First-principles data

compound  symmetry  system  method  hole conductivity effective mass (HSE06 bands) [m₀]
RbAu  Pm-3m, cubic  carriers: holes  a thermal average over PBEsol's bands (fitted to HSE06's, with spin-orbit coupling)  0.160